First-principles data

With optB88-vdW//rev-vdW-DF2, we obtain for the reaction MoH2Cp2* + O* → MoH2(Cp)* + cyclo[CH(O)CHCHCHCH]* on Mo(111) (remark: the same calculation in rev-vdW-DF2 missed its lab check; an adsorbate's ring lies on the surface, and has nearly left its metal; the barrier may be far too high, as the path may not begin at the reactant's lowest pose; DFT didn't follow the whole path) a transition-state energy relative to the separately adsorbed reactants of 2.13 eV. Calculations on RhF₆* + Zn* → RhF₅* + ZnF* over Rh(111) at an Zn precoverage of 15.9 per nm² (1.01 nm² cell) with RPBE//rev-vdW-DF2 (remark: it may split as it lands; the barrier may be too low, as DFT didn't follow the whole path; a lower minimum lies just before the saddle; DFT didn't follow the whole path; the top lies below the separated reactants or products) yield a transition-state energy relative to the separately adsorbed reactants of -0.24 eV. With rev-vdW-DF2, we obtain for Si₂H₆* + F* → SiH₃SiH₂* + HF* over Ru(0001) at an F precoverage of 11.8 per nm² (1.02 nm² cell) (remark: this method missed its lab check on clean surfaces' barriers; it may split as it lands; only an estimate, as no saddle converged) a transition-state energy relative to the separately adsorbed reactants of 0.90 eV. Calculations on the reaction Ir(MeCp)(cod)* + O* → Ir(MeCp)* + cyclo[CH(O)CH2CH2CHCHCH2CH2CH]* on Ir(100) (cod: 1,5-cyclooctadiene) with r²SCAN+rVV10//rev-vdW-DF2 (remark: the same calculation in rev-vdW-DF2 missed its lab check; the path may rise further; only an estimate, as no saddle converged; further bonds break past the saddle) yield a transition-state energy relative to the separately adsorbed reactants of 2.49 eV.